Computed values

Formula	Case	Functional	Closest-contact distance between adsorbate Ti and surface O atoms not bonded to each other [Å]	Maximum change in Ti–Cl bond length upon adsorption [Å]
TiCl4 adsorbed on bare α-MoO3(010)	coverage 0.77 per nm², intact	r2SCAN+rVV10	3.08	0.010